First-principles data

* NaLiNbO2 [P3m1, trigonal]: MACE-MPA-0 (machine-learned potential) lowest Γ-point phonon frequency excluding acoustic modes (imaginary reported as negative) 113.1 1/cm
* BiFeAl2O6 [R3, rhombohedral]: PET-OMat-S (machine-learned potential) (remark: not the ground state) lowest Γ-point phonon frequency excluding acoustic modes (imaginary reported as negative) 127.7 1/cm
* ReGe2 [I4/mmm, tetragonal]: DFT-PBE lowest Γ-point phonon frequency excluding acoustic modes (imaginary reported as negative) 142.2 1/cm
* VCo3GeSi3 [R3, rhombohedral]: MACE-MPA-0 (machine-learned potential) lowest Γ-point phonon frequency excluding acoustic modes (imaginary reported as negative) 140.2 1/cm
* ordered Ga0.5Al0.5Sb [P-4m2, tetragonal], uniaxially strained by +3% along [110], zero transverse strain: DFT (LDA) lowest Γ-point phonon frequency excluding acoustic modes (imaginary reported as negative) 60.28 1/cm
* rock-salt LaAs [Fm-3m, cubic], (001)-plane biaxial strain: -3%, cell clamped out of plane: MACE-MPA-0 (machine-learned potential) lowest Γ-point phonon frequency excluding acoustic modes (imaginary reported as negative) 116.2 1/cm
* β-NiAl, -1.6% uniaxial deformation along [001]: EAM (force field) lowest Γ-point phonon frequency excluding acoustic modes (imaginary reported as negative) 322.9 1/cm
* MgSn3O4 [Cm, monoclinic]: SevenNet-l3i5 (machine-learned potential) lowest Γ-point phonon frequency excluding acoustic modes (imaginary reported as negative) 55.70 1/cm
* Pb2GaNbO6 [Amm2, orthorhombic]: MACE-MPA-0 (machine-learned potential) lowest Γ-point phonon frequency excluding acoustic modes (imaginary reported as negative) 44.92 1/cm
* Au2PdIn [P4/mmm, tetragonal], -1% isotropic strain within the (001) plane: PET-MAD-S 1.6 (machine-learned potential) lowest Γ-point phonon frequency excluding acoustic modes (imaginary reported as negative) 63.30 1/cm
* Al6PAs4Sb [R3]: PET-OMAD-S (machine-learned potential) lowest Γ-point phonon frequency excluding acoustic modes (imaginary reported as negative) 62.49 1/cm
* AuZn3 [Pm-3m, cubic]: PW91 lowest Γ-point phonon frequency excluding acoustic modes (imaginary reported as negative) 98.74 1/cm
* paraelectric CsH2PO4: DFT-r2SCAN (remark: doubtful: two programs disagree under PBEsol) lowest Γ-point phonon frequency excluding acoustic modes (imaginary reported as negative) -773.6 1/cm
* GaSb, two-dimensional structure: DFT-PBE lowest Γ-point phonon frequency excluding acoustic modes (imaginary reported as negative) -100.7 1/cm
* chalcopyrite ZnGeAs2, uniaxially strained by +1.5% along [001], zero transverse strain: DFT-PBE lowest Γ-point phonon frequency excluding acoustic modes (imaginary reported as negative) 67.13 1/cm
* BAlN2 [Pmn21, orthorhombic]: DFT-PBEsol lowest Γ-point phonon frequency excluding acoustic modes (imaginary reported as negative) 280.1 1/cm